Simulation summary

RbAuS [P-6m2], on the lattice of RbAgS
functional: PBEsol
density of states within about 0.2 eV of the Fermi level: 0.066 states/eV per atom

Al1 Y2 Zn1 [Fm-3m, #225]
functional: vdW-DF-cx
density of states within about 0.2 eV of the Fermi level: 0.625 states/eV per atom
mean Fermi velocity: 3.572 10⁵ m/s

Hf1 Lu1 Zr2 [Cmmm, #65], on the lattice of ScHfZr2
functional: OFR2
density of states within about 0.2 eV of the Fermi level: 1.336 states/eV per atom
mean Fermi velocity: 4.007 10⁵ m/s

Al1 La2 Sn1 [Amm2, #38]
functional: HSE06
density of states within about 0.2 eV of the Fermi level: 0.794 states/eV per atom
mean Fermi velocity: 2.883 10⁵ m/s
shear modulus (Hill average): 32.35 GPa
Young's modulus (Hill average): 81.26 GPa
Poisson's ratio (Hill average): 0.256
longitudinal speed of sound in a polycrystal: 4.164 km/s

La1 Ni1 Pt1 [Imma, #74]
functional: MGGAC
density of states within about 0.2 eV of the Fermi level: 0.518 states/eV per atom

Ni6 Sn1 Ta1 [P4/mmm, #123]
functional: BEEF-vdW
density of states within about 0.2 eV of the Fermi level: 0.621 states/eV per atom

Pd5Ag3 [Cmmm], +0.8% uniaxial strain along [010]
functional: LDA (VWN)
density of states within about 0.2 eV of the Fermi level: 0.852 states/eV per atom

Mo3 Ta1 Ti2 [Cmmm, #65], +2% uniaxial strain along [100]
functional: HISS
density of states within about 0.2 eV of the Fermi level: 0.961 states/eV per atom
energy relative to the unstrained cell: -11.05 meV/atom
uniaxial stress, positive in tension: -2.436 GPa

Co2 Fe1 Pb1 [Fm-3m, #225], on the lattice of FeCo2Ge
functional: HSE06
density of states within about 0.2 eV of the Fermi level: 0.104 states/eV per atom
spin polarisation near the Fermi level: 100 %
largest spin moment on one atom: 3.287 μB

Ge2 Ir1 La1 Pd1 [I-4m2, #119]
functional: WC
density of states within about 0.2 eV of the Fermi level: 0.826 states/eV per atom

Cu4SnTe4 [I-42m]
functional: r2SCAN
density of states within about 0.2 eV of the Fermi level: 0.383 states/eV per atom

Ba1 Co2 N2 Pd2 Sr3 [Fmmm, #69], -0.5% biaxial strain in the (010) plane
functional: r2SCAN+SOC
density of states within about 0.2 eV of the Fermi level: 0.399 states/eV per atom
energy relative to the unstrained cell: 0.685 meV/atom
mean in-plane stress, positive in tension: -1.046 GPa